Compound & Case & Theory & Remark & Result \\
\hline
clean TiN (100) facet & reaction Ru(chd)(CO)3 → Ru(chd)(CO)2* + CO* (Ru(chd)(CO)3 = tricarbonyl(1,3-cyclohexadiene)ruthenium) at a full inhibitor layer of ethanol (bound by EtOH → C2H5O* + ½ H2; 6.7 per nm²), less one molecule per cell,, 1.78 nm² slab cell, gas phase at 10 Pa & transition-state theory on r2SCAN+rVV10 & not checked against measurements; an unconfirmed saddle; the product can fall back, so it assumes a further step that takes 1 s; with estimated vibrations & log10 of the net rate per site in s⁻¹ at 150 °C, for this reaction in the absence of competing ones -22.2; log10 of the net rate per site in s⁻¹ at 250 °C, for this reaction in the absence of competing ones -20.9; log10 of the net rate per site in s⁻¹ at 350 °C, for this reaction in the absence of competing ones -20.0 \\
bare a-HfO$_2$ & tricarbonyl(trimethylenemethane)ruthenium adsorbed on a full inhibitor layer of butanethiol (bound by BuSH → C4H9S* + H*; 0.8 per nm²), slab cell with a surface area of 1.19 nm² & HSE06-D3(BJ)//r2SCAN+rVV10 & not checked against measurements; one patch of a glass that a learned potential made & molecular adsorption energy (negative if bound) -1.23 eV \\